Simulation summary

DFT-PBEsol run on Mg2SnO4 (Pbam), (100) face, 7.8 Å film finished: mean distance to the nearest neighbour = 2.005 Å, distance between the film's outermost nuclei = 7.401 Å, shortest distance between two atoms = 1.967 Å
DFT-PBE run on Mo finished: density of states within about 0.2 eV of the Fermi level = 0.617 states/eV per atom, mean Fermi velocity = 7.960 10⁵ m/s